Task: estimate the SevenNet-l3i5 (machine-learned potential) result for tetragonal RbClF (I4/mmm) (remark: without LO-TO splitting).
Answer: maximum zone-center phonon frequency (no LO-TO splitting) 391 cm^-1